First-principles data

Compound  Space group  Functional  Result
Na4Mg(SCN)6  P-31c  DFT-r2SCAN  density-of-states mass of conduction electrons 6.1 m_0; effective conduction band density of states (300 K) 3.8e+20 cm⁻³; CB1–CB2 separation 0.00 eV; hole effective mass 11 m_0; valence band DOS mass 14 m_0; valence band effective density of states Nv at 300 K 1.3e+21 cm⁻³
NH4CsI2  I41/amd  r2SCAN+rVV10  density-of-states mass of conduction electrons 0.35 m_0; effective conduction band density of states (300 K) 5.3e+18 cm⁻³; CB1–CB2 separation 0.85 eV; hole effective mass 2.5 m_0; valence band DOS mass 6.6 m_0; valence band effective density of states Nv at 300 K 4.3e+20 cm⁻³
Li2CuF5  C2/c  DFT-r2SCAN  density-of-states mass of conduction electrons 17 m_0; effective conduction band density of states (300 K) 1.7e+21 cm⁻³; CB1–CB2 separation within the CBM spin channel 0.00 eV; hole effective mass 25 m_0; valence band DOS mass 16 m_0; valence band effective density of states Nv at 300 K 1.6e+21 cm⁻³
Li2ThAs2  P-3m1  DFT-r2SCAN  density-of-states mass of conduction electrons 2.1 m_0; effective conduction band density of states (300 K) 7.8e+19 cm⁻³; CB1–CB2 separation 0.93 eV; hole effective mass 0.72 m_0; valence band DOS mass 1.8 m_0; valence band effective density of states Nv at 300 K 6.2e+19 cm⁻³
Na3Mg2F7  I4/mmm  DFT-r2SCAN  density-of-states mass of conduction electrons 0.57 m_0; effective conduction band density of states (300 K) 1.1e+19 cm⁻³; CB1–CB2 separation 1.47 eV; hole effective mass 6.6 m_0; valence band DOS mass 8.4 m_0; valence band effective density of states Nv at 300 K 6.2e+20 cm⁻³
Zn2GeS4  I-42m  DFT-r2SCAN  density-of-states mass of conduction electrons 0.42 m_0; effective conduction band density of states (300 K) 6.7e+18 cm⁻³; CB1–CB2 separation 0.71 eV; hole effective mass 1.2 m_0; valence band DOS mass 2.7 m_0; valence band effective density of states Nv at 300 K 1.1e+20 cm⁻³
C20H28N2O10  P-1  r2SCAN+rVV10  density-of-states mass of conduction electrons 8.0 m_0; effective conduction band density of states (300 K) 5.7e+20 cm⁻³; CB1–CB2 separation 0.02 eV; hole effective mass 14 m_0; valence band DOS mass 8.8 m_0; valence band effective density of states Nv at 300 K 6.6e+20 cm⁻³
Co(OH)Cl  P63mc  r2SCAN+U+rVV10  density-of-states mass of conduction electrons 16 m_0; effective conduction band density of states (300 K) 1.6e+21 cm⁻³; CB1–CB2 separation within the CBM spin channel 0.46 eV; hole effective mass 2.6 m_0; valence band DOS mass 5.5 m_0; valence band effective density of states Nv at 300 K 3.2e+20 cm⁻³
Rb3K5H8  R-3m  DFT-r2SCAN  density-of-states mass of conduction electrons 0.54 m_0; effective conduction band density of states (300 K) 1e+19 cm⁻³; CB1–CB2 separation 0.18 eV; hole effective mass 1.9 m_0; valence band DOS mass 1.6 m_0; valence band effective density of states Nv at 300 K 5.1e+19 cm⁻³
Rb5Zr4F21  P21  DFT-r2SCAN  density-of-states mass of conduction electrons 16 m_0; effective conduction band density of states (300 K) 1.7e+21 cm⁻³; CB1–CB2 separation 0.00 eV; valence band DOS mass 23 m_0; valence band effective density of states Nv at 300 K 2.8e+21 cm⁻³; energy separation between the two highest valence bands 0.00 eV
C17H11Cl2N3O  P-1  r2SCAN+rVV10  density-of-states mass of conduction electrons 7.6 m_0; effective conduction band density of states (300 K) 5.2e+20 cm⁻³; CB1–CB2 separation 0.02 eV; hole effective mass 4.2 m_0; valence band DOS mass 3.3 m_0; valence band effective density of states Nv at 300 K 1.5e+20 cm⁻³
KEu(SO4)2·H2O  P21/c  DFT-r2SCAN  density-of-states mass of conduction electrons 13 m_0; effective conduction band density of states (300 K) 1.2e+21 cm⁻³; CB1–CB2 separation within the CBM spin channel 0.00 eV; E_CBM(opposite spin) − E_CBM 3.95 eV; hole effective mass 16 m_0; valence band DOS mass 7.0 m_0
LiIn2GaI4  P2/m  r2SCAN+rVV10  density-of-states mass of conduction electrons 0.38 m_0; effective conduction band density of states (300 K) 6e+18 cm⁻³; CB1–CB2 separation 0.01 eV; hole effective mass 0.25 m_0; valence band DOS mass 0.24 m_0; valence band effective density of states Nv at 300 K 2.9e+18 cm⁻³
Tc3Se4I  P21/c  r2SCAN+rVV10  density-of-states mass of conduction electrons 1.9 m_0; effective conduction band density of states (300 K) 6.5e+19 cm⁻³; CB1–CB2 separation 0.09 eV; hole effective mass 1.1 m_0; valence band DOS mass 1.6 m_0; valence band effective density of states Nv at 300 K 5.3e+19 cm⁻³
Sr2TaMoO6  I4/m  r2SCAN+U  density-of-states mass of conduction electrons 1.6 m_0; effective conduction band density of states (300 K) 5.1e+19 cm⁻³; CB1–CB2 separation within the CBM spin channel 0.50 eV; hole effective mass 3.3 m_0; valence band DOS mass 5.6 m_0; valence band effective density of states Nv at 300 K 3.3e+20 cm⁻³
Mg14ZnCrO16  Pmmm  r2SCAN+U  density-of-states mass of conduction electrons 1.2 m_0; effective conduction band density of states (300 K) 3.4e+19 cm⁻³; CB1–CB2 separation within the CBM spin channel 0.57 eV; E_CBM(opposite spin) − E_CBM 0.53 eV; hole effective mass 2.2 m_0; valence band DOS mass 1.9 m_0
NaAgSrBr4  Imma  r2SCAN+rVV10  density-of-states mass of conduction electrons 0.34 m_0; effective conduction band density of states (300 K) 4.9e+18 cm⁻³; CB1–CB2 separation 1.06 eV; hole effective mass 2.4 m_0; valence band DOS mass 2.5 m_0; valence band effective density of states Nv at 300 K 9.7e+19 cm⁻³
KCrP2S7  C2  DFT-r2SCAN  density-of-states mass of conduction electrons 6.1 m_0; effective conduction band density of states (300 K) 3.8e+20 cm⁻³; CB1–CB2 separation within the CBM spin channel 0.08 eV; hole effective mass 4.3 m_0; valence band DOS mass 3.9 m_0; valence band effective density of states Nv at 300 K 1.9e+20 cm⁻³
CsSr2PuO5  Immm  DFT-r2SCAN  density-of-states mass of conduction electrons 19 m_0; effective conduction band density of states (300 K) 2.1e+21 cm⁻³; CB1–CB2 separation within the CBM spin channel 0.08 eV; hole effective mass 3.8 m_0; valence band DOS mass 4.6 m_0; valence band effective density of states Nv at 300 K 2.4e+20 cm⁻³
RbCeSiS4  P21  r2SCAN+rVV10  density-of-states mass of conduction electrons 14 m_0; effective conduction band density of states (300 K) 1.4e+21 cm⁻³; CB1–CB2 separation within the CBM spin channel 0.00 eV; E_CBM(opposite spin) − E_CBM 0.75 eV; valence band DOS mass 16 m_0; valence band effective density of states Nv at 300 K 1.6e+21 cm⁻³
Na2Ba6Mn2Ru2O17  P63/mmc  r2SCAN+U  density-of-states mass of conduction electrons 6.6 m_0; effective conduction band density of states (300 K) 4.2e+20 cm⁻³; CB1–CB2 separation within the CBM spin channel 0.00 eV; hole effective mass 12 m_0; valence band DOS mass 11 m_0; valence band effective density of states Nv at 300 K 9.7e+20 cm⁻³
HgNi2TeO6  R3  r2SCAN+U  density-of-states mass of conduction electrons 0.27 m_0; effective conduction band density of states (300 K) 3.5e+18 cm⁻³; CB1–CB2 separation within the CBM spin channel 2.59 eV; E_CBM(opposite spin) − E_CBM 0.01 eV; hole effective mass 2.9 m_0; valence band DOS mass 3.7 m_0
Tl4ThSe4  C2/m  r2SCAN+rVV10  density-of-states mass of conduction electrons 2.4 m_0; effective conduction band density of states (300 K) 9.6e+19 cm⁻³; CB1–CB2 separation 0.19 eV; hole effective mass 0.84 m_0; valence band DOS mass 0.85 m_0; valence band effective density of states Nv at 300 K 2e+19 cm⁻³
Cs2NaBiBr6  P21/c  r2SCAN+rVV10  density-of-states mass of conduction electrons 0.95 m_0; effective conduction band density of states (300 K) 2.3e+19 cm⁻³; CB1–CB2 separation 0.00 eV; hole effective mass 3.3 m_0; valence band DOS mass 7.4 m_0; valence band effective density of states Nv at 300 K 5.1e+20 cm⁻³
In2S3  I41md  r2SCAN+rVV10  density-of-states mass of conduction electrons 0.30 m_0; effective conduction band density of states (300 K) 4.2e+18 cm⁻³; CB1–CB2 separation 1.06 eV; hole effective mass 1.6 m_0; valence band DOS mass 3.0 m_0; valence band effective density of states Nv at 300 K 1.3e+20 cm⁻³
C15H9N3O2  P-1  r2SCAN+rVV10  density-of-states mass of conduction electrons 5.2 m_0; effective conduction band density of states (300 K) 3e+20 cm⁻³; CB1–CB2 separation 0.09 eV; hole effective mass 5.8 m_0; valence band DOS mass 7.6 m_0; valence band effective density of states Nv at 300 K 5.2e+20 cm⁻³
Ba2LaGaTe5  Cmc21  r2SCAN+rVV10  density-of-states mass of conduction electrons 0.28 m_0; effective conduction band density of states (300 K) 3.6e+18 cm⁻³; CB1–CB2 separation 0.46 eV; hole effective mass 0.66 m_0; valence band DOS mass 0.95 m_0; valence band effective density of states Nv at 300 K 2.3e+19 cm⁻³
Li2SnSe3·7H2O  P-1  r2SCAN+rVV10  density-of-states mass of conduction electrons 1.2 m_0; effective conduction band density of states (300 K) 3.5e+19 cm⁻³; CB1–CB2 separation 0.91 eV; hole effective mass 3.9 m_0; valence band DOS mass 7.7 m_0; valence band effective density of states Nv at 300 K 5.4e+20 cm⁻³
BiCoS  P213  DFT-r2SCAN  density-of-states mass of conduction electrons 6.1 m_0; effective conduction band density of states (300 K) 3.8e+20 cm⁻³; CB1–CB2 separation 0.00 eV; hole effective mass 0.56 m_0; valence band DOS mass 2.8 m_0; valence band effective density of states Nv at 300 K 1.2e+20 cm⁻³
CsCr2ThO8  P-1  r2SCAN+U  density-of-states mass of conduction electrons 2.7 m_0; effective conduction band density of states (300 K) 1.1e+20 cm⁻³; CB1–CB2 separation within the CBM spin channel 0.02 eV; hole effective mass 37 m_0; valence band DOS mass 9.9 m_0; valence band effective density of states Nv at 300 K 7.9e+20 cm⁻³
NaCuMgS2  P2/c  DFT-r2SCAN  density-of-states mass of conduction electrons 0.83 m_0; effective conduction band density of states (300 K) 1.9e+19 cm⁻³; CB1–CB2 separation 0.14 eV; hole effective mass 1.5 m_0; valence band DOS mass 2.0 m_0; valence band effective density of states Nv at 300 K 7e+19 cm⁻³
Cs3HgBr5  Pnma  r2SCAN+rVV10  density-of-states mass of conduction electrons 0.65 m_0; effective conduction band density of states (300 K) 1.3e+19 cm⁻³; CB1–CB2 separation 0.18 eV; hole effective mass 7.2 m_0; valence band DOS mass 5.0 m_0; valence band effective density of states Nv at 300 K 2.8e+20 cm⁻³